interstitial H near the interface of amorphous Al2O3 on ZnO(11-20), 2.3 Å into the ZnO from interface 1, bonded to 1 O at charge +1, bonded to 2 Zn at charge -1 / r²SCAN (remark: one site in one model; shallow levels aren't counted) / charge state stable throughout the band gap of ZnO 1 e